Q: What does PBE0-D3(BJ) on r²SCAN+rVV10 geometries give for the reaction Si-CH3 + CH3OH → Si-OCH3 + CH4 of one molecule with one Si-CH3 bond in organosilicate glass (SiCOH) with one methyl group to each Si (modelled as Si22C22O33H66) (at one 1.85 Å bond picked for a low product, with the attacked Si bonded to 3 O and 1 C, and the leaving C to 3 H and 1 Si at angles of 111°, 111° and 112° to the bond) (remark: barely checked against measurements; the glass is a bond-switching model; probably about 0.2 eV too low, to judge by coupled cluster on molecules)?
A: The energy of the activated complex relative to the free gas and the bare glass is 1.74 eV and the activation energy Ea from the lowest-energy pre-reaction state at the bond is 1.73 eV.

Q: What does HSE06-D3(BJ)//r²SCAN+rVV10 with a ωB97M-V cluster correction give for the etch step (*O)3Si(OH) + H2O(g) → (*O)2Si(OH)2 + *OH (H2O breaking the Si-O back bond) on non-crystalline SiO2 with free OH at an areal density of 1.4 nm⁻² (at the Si that starts bonded to O at 1.62, O at 1.64, O at 1.64 and O at 1.66 Å, whose 1.66 Å bond breaks, 1.45 nm² cell) (remark: r2SCAN+rVV10 missed its lab check on barriers; a higher saddle may lie on the way; one patch of a glass that a learned potential made; one site of one small amorphous model; other bonds change too; the barrier may be largely the molecule's release from another site; the surface is metastable, as it has a lower form)?
A: The relative TS energy (separated reactants = 0) is 0.07 eV.

Q: What does rev-vdW-DF2 on r²SCAN+rVV10 geometries give for the reaction B-O + HBr → B-Br + H-O of one molecule with one B-O bond in Si28B6P4O75 model of BPSG with three B and two P for every 14 Si (mean over 3 typical bonds) (remark: barely checked against measurements; the glass is a bond-switching model; probably about 0.2 eV too low, to judge by coupled cluster on molecules; at some sites the attacked bond doesn't fully break; at some sites a higher saddle may lie on the way)?
A: The energy of the activated complex relative to the free gas and the bare glass is 1.49 eV and the activation energy Ea from the lowest-energy pre-reaction state at the bond is 1.38 eV.

Q: What does PBE0-D3(BJ) on r²SCAN+rVV10 geometries give for the reaction Si-O + NH3 → Si-NH2 + H-O of one molecule with one Si-O bond in TiSi2O6 glass (at one 1.61 Å bond picked as typical, with the attacked Si bonded to 4 O, and the leaving O to 2 Si at an angle of 134° to the bond) (remark: barely checked against measurements; a learned potential made the glass; other bonds change too; probably about 0.2 eV too low, to judge by coupled cluster on molecules; the search is unsure in glasses with a metal; the attacked bond doesn't fully break; counted from a lower form of the glass)?
A: The energy of the activated complex relative to the free gas and the bare glass is 1.85 eV.

Q: What does r²SCAN+rVV10 give for the etch step (*Si)(*SiH)2SiI + I(g) → (*SiH)2SiI2 + *Si• (I• breaking the Si-Si back bond) on Si(110) with every top Si atom bearing a single H (1.25 nm² cell) (remark: this method missed its lab check on barriers; semilocal DFT tends to lower or remove radicals' barriers; without the halogen atom's spin-orbit coupling)?
A: The transition-state energy vs. reactants at infinite separation is 0.21 eV.

Q: What does PBE0-D3(BJ) on r²SCAN+rVV10 geometries give for the reaction Si-H + NH3 → Si-NH2 + H2 of one molecule with one Si-H bond in amorphous Si:H at 10 at.% H concentration (cell composition H12Si108) (at one 1.5 Å bond picked for a low transition state, with the attacked Si bonded to H at 1.50, Si at 2.35, Si at 2.36 and Si at 2.38 Å, and the leaving H to 1 Si) (remark: barely checked against measurements; a learned potential made the glass; other bonds change too; some cells of the glass have a lower form; probably about 0.2 eV too low, to judge by coupled cluster on molecules; the highest of 2 saddles)?
A: The energy of the activated complex relative to the free gas and the bare glass is 0.76 eV.

Task: estimate the rev-vdW-DF2//r²SCAN+rVV10 result for the ligand transfer F* + TiBr4 → Br* + TiFBr3, which hands Br to a top Zn atom (originally bonded to 4 F and 1 O) on fluorinated wurtzite ZnO (10-10) surface with an F coverage of 11.9 nm⁻² (1.34 nm² cell) (remark: r2SCAN+rVV10 missed its lab check on barriers; a higher saddle may lie on the way; a lower path may exist; the barrier may be largely the molecule's release from another site; the surface is metastable, as it has a lower form).
Answer: transition-state energy vs. reactants at infinite separation -0.54 eV and transition-state energy relative to the adsorbed products 0.75 eV

Task: estimate the r²SCAN+rVV10 result for the reaction In-O + NH3 → In-NH2 + H-O of one molecule with one In-O bond in amorphous In2O3 (at one 2.15 Å bond picked for a low product, with the attacked In bonded to 6 O, and the leaving O to 4 In at angles of 95°, 103° and 124° to the bond) (remark: barely checked against measurements; a learned potential made the glass; other bonds change too; probably about 0.2 eV too low, to judge by coupled cluster on molecules; the search is unsure in glasses with a metal; leaves out any barrier to the bond's final parting).
Answer: energy of the activated complex relative to the free gas and the bare glass 1.70 eV and activation energy Ea from the lowest-energy pre-reaction state at the bond 0.86 eV